First-principles data

MgSc2Fe (P4/mmm), under biaxial strain of +2% in the (001) plane | TM | DOS near EF (about ±0.2 eV): 0.445 states/eV per atom | mean in-plane stress (negative in compression): 2.917 GPa
CoOBr (Pmmn) | LDA | DOS near EF (about ±0.2 eV): 0.440 states/eV per atom